Ag2HgSiTe3Se (space group Cm, No. 8)
functional: r²SCAN+rVV10
density ρ: 6.42 g/cc
decomposition energy (negative if stable): 45 meV per atom
cohesive energy: 2.91 eV atom⁻¹

Ba2MgAsP (space group C2/m, No. 12)
functional: DFT-r2SCAN
density ρ: 4.33 g/cc
decomposition energy (negative if stable): 0 meV per atom
cohesive energy: 3.64 eV atom⁻¹

BaZn2O3 (space group I4/mmm, No. 139)
functional: r²SCAN+rVV10
density ρ: 6.56 g/cc
decomposition energy (negative if stable): 35 meV per atom
cohesive energy: 4.39 eV atom⁻¹

CdSb2 (space group I4122)
functional: r²SCAN+rVV10
density ρ: 6.27 g/cc
decomposition energy (negative if stable): 20 meV per atom
cohesive energy: 2.34 eV atom⁻¹

A15 Mo3Sn (space group Pm-3n)
functional: DFT-r2SCAN
density ρ: 10.22 g/cc
decomposition energy (negative if stable): 55 meV per atom
cohesive energy: 4.98 eV atom⁻¹
electronic DOS g(E_F): 0.55 per eV per atom

Er3CuAl3Si2 (space group P-62m, No. 189)
functional: DFT (LDA)
density ρ: 7.34 g/cc
decomposition energy (negative if stable): -32 meV per atom
electronic DOS g(E_F): 0.42 per eV per atom

hashemite (BaCrO4)
functional: r²SCAN+rVV10
density ρ: 4.65 g/cc
decomposition energy (negative if stable): -181 meV per atom
cohesive energy: 5.50 eV atom⁻¹
measured: density = 4.498 g/cm³ (orthorhombic, 288 K)

ordered Zr0.75Ti0.25N (space group R-3m, No. 166)
functional: DFT-PBEsol
density ρ: 7.01 g/cc
electronic DOS g(E_F): 0.34 per eV per atom